DFT results

| formula | case | method | remark | result |
|---|---|---|---|---|
| 3C-SiC | beryllium incorporated on the silicon sublattice, most stable geometry for each charge state | HSE06 hybrid DFT | not checked against measurements | change in defect formation energy at -1.5% volumetric strain under hydrostatic deformation, charge state -2, Fermi level at the VBM -10 meV; change in defect formation energy at +1.5% volumetric strain under hydrostatic deformation, charge state -2, Fermi level at the VBM 4 meV; E_f(ε) − E_f(0) for charge state q = -2 with EF at the VBM, biaxial strain ε = -2% in the (001) plane, most favorable orientation -208 meV; E_f(ε) − E_f(0) for charge state q = -2 with EF at the VBM, biaxial strain ε = +2% in the (001) plane, most favorable orientation -309 meV; ΔE_form (-1% strain, uniaxial stress ∥ [110], q = -2, EF at VBM, most stable orientation) -145 meV; ΔE_form (+1% strain, uniaxial stress ∥ [110], q = -2, EF at VBM, most stable orientation) -80 meV |
| alpha-Ge | arsenic substitutional, most stable geometry for each charge state | HSE06 hybrid DFT | - | change in defect formation energy at -1.5% volumetric strain under hydrostatic deformation, charge state +1, Fermi level at the VBM 14 meV; change in defect formation energy at +1.5% volumetric strain under hydrostatic deformation, charge state +1, Fermi level at the VBM -14 meV; change in defect formation energy at -2% biaxial strain in the (001) plane for charge state +1, with the Fermi level at the VBM 123 meV; change in defect formation energy at +2% biaxial strain in the (001) plane for charge state +1, with the Fermi level at the VBM 151 meV; formation energy change ΔE_form at the VBM for defect charge +1 (uniaxial stress ∥ [110], -1% strain) 74 meV; formation energy change ΔE_form at the VBM for defect charge +1 (uniaxial stress ∥ [110], +1% strain) 37 meV |